formula, space group, case, theory, remark, calculated electronic band gap [eV]
Rb2Cu2STe, No. 38, "+3% uniaxial strain along [010], other dimensions held", DD-RSH-CAM, -, 3.48
Sc2RuPd, No. 225, on the lattice of Sc2RuNi, LDA, -, 0.00
Rb3MnO4, I-42m, -, DD-r2SCANH, -, 5.69
LiHfPtGa, No. 216, -, LDA, -, 1.52
LiSeO2F, P21/m, -, HSE, -, 4.91
As4Se5, No. 11, on the lattice of As4S5, HSE06+D3, -, 1.91
Au2CuAsO4, No. 1, -, HSE, -, 0.99
BaCaRuAlO6, F-43m, -, LDA, not the ground state, 0.00
zinc-blende VS, -, -, optPBE-vdW, -, 0.00
In3Al2P3Sb2, Imm2, -, HSE, -, 1.16
TlPbCl3, No. 62, -, r2SCAN0, -, 4.70
LaCrCl2F4, I4/mmm, spins alternating (101) planes, HSE, -, 4.42